Simulation summary

[r²SCAN] Ca2LaAuTe4 in P2/m: cell volume per atom = 32.3 Å3/atom
[PET-OMat-S+D3(BJ) (machine-learned potential)] W2TiS5Te in Cm: cell volume per atom = 19.0 Å3/atom
[HSE06+D3] GeH3BCl5NSi in P21/m, at 3 GPa: cell volume per atom = 17.1 Å3/atom
[r²SCAN] ErOs2 in Fd-3m: cell volume per atom = 17.6 Å3/atom
[WC] Ti3Sn in Pm-3m: cell volume per atom = 17.6 Å3/atom
[r²SCAN] TiCrIr6 in P-6m2: cell volume per atom = 13.9 Å3/atom
[SevenNet-l3i5 (machine-learned potential)] Ta3Cr2Mo4 in P-3m1, +0.75% uniaxial strain parallel to [1-100]: cell volume per atom = 15.8 Å3/atom
[PET-OMat-S (machine-learned potential)] UNi2P2 in I4/mmm, +1.5% uniaxial strain parallel to [110]: cell volume per atom = 14.0 Å3/atom